First-principles data

Q: What does DFT-r2SCAN give for V5W7 (C2/m)?
A: The unscreened plasma frequency is 6.42 eV, the square root of the mean-square Fermi velocity is 6.15 ×10⁵ m/s, the bulk resistivity × electron mean free path is 7.96 ×10⁻¹⁶ Ω m², the minimum plasma frequency is 6.03 eV, the maximum plasma frequency is 6.86 eV and the product of resistivity and electron mean free path along the most favourable axis is 6.85 ×10⁻¹⁶ Ω m².